DFT results

AgAl4 (P-6m2) was studied in DFT (PBEsol), where its ρ(300 K) equals 7.9 μΩ-cm.
AgPd5Al4 (P4/mmm) was studied in DFT (PBEsol), where its ρ(300 K) equals 7.9 μΩ-cm.
Sr2CaAg3 (P4/mmm) was studied in DFT (PBEsol), where its ρ(300 K) equals 17.8 μΩ-cm.
ZrNi6Al (P4/mmm) was studied in DFT (PBEsol), where its ρ(300 K) equals 18.6 μΩ-cm.
Within DFT (r2SCAN), Ta2Nb3CN4 (P3m1) (on the lattice of Ta2W3CN4) is found to have a ρ(300 K) of 20.2 μΩ-cm.
Within DFT (r2SCAN), V2Sn (I4/mmm) is found to have a ρ(300 K) of 25.9 μΩ-cm.
Within DFT (PBEsol), Sr2Al3Ge (R-3m) (using the Sr2Al3Sn cell parameters) is found to have a ρ(300 K) of 33.6 μΩ-cm.
Within DFT (PBEsol), Zr2PdNi3In2 (P-4m2) is found to have a ρ(300 K) of 64.9 μΩ-cm.
Within DFT (PBEsol), BaRhInSn (R3m) is found to have a ρ(300 K) of 47.1 μΩ-cm.
Ta2NbIr (Fm-3m) was studied in DFT (r2SCAN), where its ρ(300 K) equals 14.4 μΩ-cm.
Within DFT (r2SCAN), Ru2Pt (I4/mmm) is found to have a ρ(300 K) of 8.1 μΩ-cm.
Within DFT (r2SCAN), Ca2GaSn (Amm2) is found to have a ρ(300 K) of 37.9 μΩ-cm.
Sr2RuAgN (P4/mmm) was studied in DFT (PBEsol) (remark: doubtful), where its ρ(300 K) equals 10.5 μΩ-cm.
Within DFT (r2SCAN), MgZr3Zn2NiAl2 (Amm2) (remark: doubtful) is found to have a ρ(300 K) of 95.4 μΩ-cm.
ScAlSi (I4/mmm) was studied in DFT (PBEsol), where its ρ(300 K) equals 20.3 μΩ-cm.
BaAuIn2Ge (I4mm) (on the lattice of BaAuAl2Ge) was studied in DFT (PBEsol), where its ρ(300 K) equals 19.2 μΩ-cm.
Within DFT (r2SCAN), Cd2ScZn (F-43m) (remark: doubtful: two programs disagree under PBEsol) is found to have a ρ(300 K) of 14.5 μΩ-cm.
Within DFT (PBEsol), LaPt2Si (R-3m) is found to have a ρ(300 K) of 16.5 μΩ-cm.
Within DFT (PBEsol), ScGeTe (P4/nmm) is found to have a ρ(300 K) of 25.9 μΩ-cm.
TiMoN2 (P312) was studied in DFT (PBEsol), where its ρ(300 K) equals 44.4 μΩ-cm.
Within DFT (PBEsol), LaPd2Al (R-3m) is found to have a ρ(300 K) of 15.1 μΩ-cm.
Within DFT (r2SCAN), Al2ScPd3 (P4/mmm) is found to have a ρ(300 K) of 13.2 μΩ-cm.
TaCoSi (Cmcm) was studied in DFT (PBEsol), where its ρ(300 K) equals 26.0 μΩ-cm.
PdAgCu (P3m1) was studied in DFT (PBEsol), where its ρ(300 K) equals 3.2 μΩ-cm.
Within DFT (r2SCAN), LiAgCu (P3m1) (on the lattice of PdAgCu) is found to have a ρ(300 K) of 8.5 μΩ-cm.
Within DFT (r2SCAN), LaAg4In2 (I4/mmm) is found to have a ρ(300 K) of 25.7 μΩ-cm.
Within DFT (r2SCAN), SrPdRuGe2 (I-4m2) (using the SrNiRuGe2 cell parameters) is found to have a ρ(300 K) of 17.6 μΩ-cm.
Within DFT (r2SCAN), TiTaZrAl5 (P4/mmm) is found to have a ρ(300 K) of 18.1 μΩ-cm.
ordered Hf0.25Ti0.75N (Pm-3m) was studied in DFT (r2SCAN), where its ρ(300 K) equals 21.8 μΩ-cm.
MgHf4InC2 (P-6m2) was studied in DFT (PBEsol), where its ρ(300 K) equals 20.2 μΩ-cm.
NbWCN (Pmn2_1) was studied in DFT (PBEsol), where its ρ(300 K) equals 17.8 μΩ-cm.
Within DFT (r2SCAN), W2Rh2CuAl3 (P4mm) (on the lattice of W2Ag2CuAl3) is found to have a ρ(300 K) of 58.2 μΩ-cm.